{"compound": "LiMnP", "space_group": "#62", "method": "r2SCAN+rVV10", "calculated density [g cm⁻³]": 3.41, "energy relative to the most stable decomposition products [meV/atom]": 16, "cohesive energy (E_coh) [eV per atom]": 3.62, "measured": "LiMnP (LiMnP type, P4/nmm): density = 3.05 g/cm³ (measured density)"}
{"compound": "ordered LiIn0.5Al0.5Sn", "space_group": "#115", "method": "r2SCAN", "calculated density [g cm⁻³]": 4.62, "cohesive energy (E_coh) [eV per atom]": 2.87}
{"compound": "MoTcN10Cl5", "space_group": "Pm", "method": "r2SCAN", "calculated density [g cm⁻³]": 2.45, "energy relative to the most stable decomposition products [meV/atom]": 58, "cohesive energy (E_coh) [eV per atom]": 4.29, "total DOS at the Fermi energy [per eV per atom]": 0.21}
{"compound": "BaFe2Si2O8", "space_group": "#157", "method": "r2SCAN+U", "calculated density [g cm⁻³]": 3.57, "energy relative to the most stable decomposition products [meV/atom]": 94}